ScTaO4 in Pnc2, V on Sc's site by HSE06 hybrid DFT => transition level above valence band (+2/+1) 1.64 eV, transition level below conduction band (+2/+1) 3.60 eV, transition level above valence band (+1/0) 2.49 eV, transition level below conduction band (+1/0) 2.75 eV, transition level above valence band (0/-1) 4.23 eV, transition level below conduction band (0/-1) 1.01 eV
lutetium orthotantalate (LuTaO4) in I4_1/a, no. 88, native tantalum interstitial (Ta_{i}) by DD-RSH-CAM (remark: further charges may be stable; From another starting structure this defect rearranged the whole cell, so a lower form exists, its energies are upper limits, and its levels may be wrong) => transition level above valence band (+5/+3) 4.25 eV, transition level below conduction band (+5/+3) 2.99 eV, transition level above valence band (+3/+1) 4.73 eV, transition level below conduction band (+3/+1) 2.50 eV, transition level above valence band (+1/0) 5.67 eV, transition level below conduction band (+1/0) 1.56 eV